Calculated properties

CoNiCu [Imm2], +1.2% shear strain between [010] and [100] | GGA-PBEsol | average nearest-neighbor distance 2.447 Å | minimum first-shell distance around Cu 2.449 Å | longest Cu bond length in the first coordination shell 2.498 Å